Simulation summary

low-density amorphous InGaZnO4 (5.24 g/cm³), O atom (bonded to 2 In and 1 Ga at 1.82 to 2.23 Å), pristine, quenched model 3 by HSE06 on r2SCAN geometries (remark: such values missed their lab check; a learned potential made the glass; the sign means little, as η is near 1) -> ¹⁷O C_Q 4.86 MHz